First-principles data

## Am2 O5 S2 Ti2 (I4/mmm)
r²SCAN results
DOS at EF with SOC: 0.08 per eV per atom

## Ba5 La3 Te8 (R-3m)
r2SCAN+rVV10 results
DOS at EF with SOC: 0.44 per eV per atom

## Au2 In8 Pt3 (Cmmm)
r²SCAN results
DOS at EF with SOC: 0.33 per eV per atom

## Ni5 Rh2 Ta1 (Pbam)
r²SCAN results
DOS at EF with SOC: 0.70 per eV per atom
binding energy per atom relative to free atoms (SOC included): 5.30 eV/atom

## RbRhNpS3 (P21/m)
r2SCAN+rVV10 results
DOS at EF with SOC: 0.40 per eV per atom

## ZrRhIrZn (F-43m)
r²SCAN results
DOS at EF with SOC: 0.12 per eV per atom
binding energy per atom relative to free atoms (SOC included): 5.46 eV/atom

## Au4 In3 Sb1 (Pmm2)
r²SCAN results
DOS at EF with SOC: 0.33 per eV per atom

## HfNiRhIn (F-43m)
r²SCAN results
DOS at EF with SOC: 0.47 per eV per atom